First-principles data

Compound  Space group  Functional  Lowest Γ-point phonon frequency excluding acoustic modes (imaginary reported as negative) [cm-1]
KThCuS3  Cmcm  r²SCAN  48.77